According to GGA-PBEsol, Cu2ZrP2 [P-3m1] (-2.4% uniaxial strain along [0001]) has an a-axis lattice constant of 3.797 Å, a unit-cell parameter c of 5.938 Å, a density of 6.276 g/cm^3, a mean distance to the closest neighbouring atom of 2.349 Å, a shortest bond length from Cu to its first coordination sphere of 2.271 Å and a distance from copper to the furthest atom in its first coordination sphere of 2.338 Å.

According to r²SCAN, Na8Ag6Ni2O9 [P-3] has a magnetization M of 0.16 Bohr magnetons per atom.